Simulation summary

## Co3AgCu2 [Pm]
MACE-MPA-0 (machine-learned potential) results
volume: 12.5 A^3/atom

## ZnGa2S2TeSe [P1]
r²SCAN results
volume: 24.2 A^3/atom

## CsRb3Pt2Bi4 [Amm2]
HSE results
volume: 39.4 A^3/atom

## MgZn4O5 [I4/mmm]
r²SCAN results
volume: 9.7 A^3/atom